Computed values

1. RhBiS in #198, Te substituting for Bi, on 1 of 8 sublattice sites: HSE (remark: doubtful: it includes the strain energy of another functional's geometry) substitution energy E_sub 0.30 eV
2. Cu7GaSi2 in #139, (100) slab, thickness t = 5.9 Å: DFT-LDA (remark: doubtful: it includes the strain energy of another functional's geometry) E_surf 1.42 J m⁻²
3. Mg2NiS4 in #74: GGA-PBEsol computed E_gap 0.00 eV
4. TiNbC in #160: HSE density of states within about 0.2 eV of the Fermi energy 0.529 states/eV per atom, mean Fermi velocity ⟨v_F⟩ 4.661 10⁵ m/s
5. HgZn2O3 in #43: HSE (remark: doubtful: it includes the strain energy of another functional's geometry) formation energy per atom -1.03 eV atom⁻¹
6. MgTiFe4 in F-43m, Zn substituting for Mg, 1 in 4: r²SCAN (remark: doubtful) density of states within about 0.4 eV of the Fermi energy 0.779 states/eV per atom, spin polarisation of the electronic states near the Fermi level -47.50 %, net μ_spin per cell 30.23 μ_B, largest local magnetic moment (spin contribution) 2.518 μ_B
7. Al2B5N7 in #160, Zn substituting for B (site 2 of 5), dopant: Zn, 20%: AM05 (remark: doubtful) net μ_spin per cell 0.224 μ_B, largest local magnetic moment (spin contribution) 0.135 μ_B
8. InGa3Al2As6 in #1, Sn substituting for In, on 1 of 4 sublattice sites: GGA-PBEsol (remark: doubtful) substitution energy E_sub 0.68 eV
9. Y2Sb in #129, (100) slab, thickness t = 6.6 Å: r²SCAN density of states within about 0.2 eV of the Fermi energy 1.087 states/eV per atom
10. VPdAu in #107: HSEsol density of states within about 0.2 eV of the Fermi energy 0.755 states/eV per atom, mean Fermi velocity ⟨v_F⟩ 4.163 10⁵ m/s
11. Rb2KTlBr4 in #10, neutral K-on-Rb antisite defect (site 2 of 2), 32-atom host supercell: TASK computed width of the largest electronic gap close to E_F 5.941 eV, computed E_LUMO − E_HOMO 5.941 eV
12. copper germanium selenide (Cu2GeSe3) in #157, Si substituting for Ge, on 1 of 6 sublattice sites: GGA-PBEsol density of states within about 0.4 eV of the Fermi energy 0.422 states/eV per atom
13. magnesium aluminate (MgAl2O4) in #160: r²SCAN a 5.689 Å, c lattice constant 14.06 Å, ρ_calc 3.598 g/cc, average nearest-neighbour interatomic distance 1.862 Å, average distance between Al and its 4 nearest neighbours 1.878 Å [expt.: MgAl2O4 (spinel, Fd-3m): density = 3.55 g/cm³ (specific gravity of mineral)]
14. AuAg2GeSe4 in I-4, Li substituting for Ag (site 2 of 2), 1 in 8: r²SCAN density of states within about 0.4 eV of the Fermi energy 0.496 states/eV per atom
15. La3Pt4 in #148, Co substituting for Pt (site 2 of 3), on 1 of 16 sublattice sites: GGA-PBEsol substitution energy E_sub 2.22 eV
16. Rb2TaF2Br4 in C2/m, (110) surface, 17.8 Å film: GGA-PBEsol density of states within about 0.2 eV of the Fermi energy 0.485 states/eV per atom